Task: estimate the r2SCAN result for a neutral missing S atom (site 2 of 3) in Ti3InS6 (space group P-3m1) (30-atom supercell, referenced to the pure elements) (remark: doubtful: it includes the strain energy of another functional's geometry).
Answer: ΔEf 2.28 eV

Q: What does r2SCAN give for a neutral Sn vacancy in a sheet of PdSnSe4 (36-atom cell)?
A: The ionization energy is 5.59 eV.

Q: What does N12 give for TaIrCo(10-10) (space group P6_3/mmc) (11.0 Å slab)?
A: The WF is 3.54 eV.

Task: estimate the r2SCAN result for Fe substituting for Ti in Ti2Ag (space group I4/mmm) (1 in 18).
Answer: energy of substitution 0.83 eV